Calculated properties

Compound  System  Functional  Remark  Result
vacancy on the P site near the interface of HfO2 and In-terminated InP (001)  8.0 Å from interface 1 toward the InP bulk, top cation-terminated (001) InP/HfO2 boundary, bonds to 4 In  hybrid DFT (HSE06)  one site in one model; a metastable level; not converged with the cell's size; this method missed its lab check  Fermi level position above the InP VBM where the stable charge state changes between +3 and +2 0.45 eV; (+3/+2) charge transition level below the CBM of InP 0.88 eV; Fermi level above the amorphous HfO2 VBM at which charge states +3 and +2 have equal formation energy 2.24 eV; trap level (+3/+2) below E_C of a-HfO2 3.31 eV; Fermi level position above the InP VBM where the stable charge state changes between +2 and +1 0.01 eV; (+2/+1) charge transition level below the CBM of InP 1.31 eV
an O vacancy near the interface of Al2O3 on In-terminated InP(001)  0.1 Å into the amorphous Al2O3 from interface 1, the upper cation-terminated (001) face of InP against Al2O3, at a site bonded to 1 Al + 2 In  HISS  one site in one model; a metastable level in HSE06; includes a wider rearrangement of the stack; not converged with the cell's size; the same calculation in HSE06 missed its lab check  Fermi level position above the InP VBM where the stable charge state changes between +1 and 0 0.39 eV